{"formula": "Zr2Co", "sg": "#12", "xc": "r2SCAN", "mean atoms-in-molecules (AIM) basin volume for Zr [Å³]": 18.2, "mean atoms-in-molecules (AIM) basin volume for Co [Å³]": 19.8}
{"formula": "Li3Pu3VS8", "sg": "R-3m", "xc": "r2SCAN", "mean atoms-in-molecules (AIM) basin volume for Li [Å³]": 3.9, "mean atoms-in-molecules (AIM) basin volume for Pu [Å³]": 19.6, "mean atoms-in-molecules (AIM) basin volume for V [Å³]": 10.1, "mean atoms-in-molecules (AIM) basin volume for S [Å³]": 29.9}
{"formula": "Y2MnAl3", "sg": "#166", "xc": "r2SCAN", "mean atoms-in-molecules (AIM) basin volume for Y [Å³]": 17.1, "mean atoms-in-molecules (AIM) basin volume for Mn [Å³]": 20.9, "mean atoms-in-molecules (AIM) basin volume for Al [Å³]": 21.9}
{"formula": "CaPu2I6", "sg": "#12", "xc": "r²SCAN+rVV10", "mean atoms-in-molecules (AIM) basin volume for Ca [Å³]": 14.5, "mean atoms-in-molecules (AIM) basin volume for Pu [Å³]": 25.0, "mean atoms-in-molecules (AIM) basin volume for I [Å³]": 49.9}
{"formula": "Mn3FeAs2", "sg": "#72", "xc": "r2SCAN", "mean atoms-in-molecules (AIM) basin volume for Mn [Å³]": 12.0, "mean atoms-in-molecules (AIM) basin volume for Fe [Å³]": 11.9, "mean atoms-in-molecules (AIM) basin volume for As [Å³]": 21.2}
{"formula": "Fr2GeS3", "sg": "#12", "xc": "r²SCAN+rVV10", "mean atoms-in-molecules (AIM) basin volume for Fr [Å³]": 43.6, "mean atoms-in-molecules (AIM) basin volume for Ge [Å³]": 13.4, "mean atoms-in-molecules (AIM) basin volume for S [Å³]": 35.9}
{"formula": "NpSbTe", "sg": "#129", "xc": "r²SCAN+rVV10", "mean atoms-in-molecules (AIM) basin volume for Np [Å³]": 22.4, "mean atoms-in-molecules (AIM) basin volume for Sb [Å³]": 29.2, "mean atoms-in-molecules (AIM) basin volume for Te [Å³]": 35.5}
{"formula": "RbNa3Ga4Se6", "sg": "#12", "xc": "r²SCAN+rVV10", "mean atoms-in-molecules (AIM) basin volume for Rb [Å³]": 24.8, "mean atoms-in-molecules (AIM) basin volume for Na [Å³]": 10.7, "mean atoms-in-molecules (AIM) basin volume for Ga [Å³]": 17.4, "mean atoms-in-molecules (AIM) basin volume for Se [Å³]": 38.2}
{"formula": "V2MnAl", "sg": "#71", "xc": "r2SCAN", "mean atoms-in-molecules (AIM) basin volume for V [Å³]": 12.7, "mean atoms-in-molecules (AIM) basin volume for Mn [Å³]": 16.4, "mean atoms-in-molecules (AIM) basin volume for Al [Å³]": 12.8}
{"formula": "BaCdGe", "sg": "#194", "xc": "r2SCAN", "mean atoms-in-molecules (AIM) basin volume for Ba [Å³]": 29.4, "mean atoms-in-molecules (AIM) basin volume for Cd [Å³]": 27.6, "mean atoms-in-molecules (AIM) basin volume for Ge [Å³]": 34.8}
{"formula": "Mn2IrTe6", "sg": "#162", "xc": "r²SCAN+rVV10", "mean atoms-in-molecules (AIM) basin volume for Mn [Å³]": 12.5, "mean atoms-in-molecules (AIM) basin volume for Ir [Å³]": 20.1, "mean atoms-in-molecules (AIM) basin volume for Te [Å³]": 31.2}
{"formula": "Y2MnIr4P3", "sg": "#115", "xc": "r2SCAN", "mean atoms-in-molecules (AIM) basin volume for Y [Å³]": 14.0, "mean atoms-in-molecules (AIM) basin volume for Mn [Å³]": 10.7, "mean atoms-in-molecules (AIM) basin volume for Ir [Å³]": 19.8, "mean atoms-in-molecules (AIM) basin volume for P [Å³]": 14.6}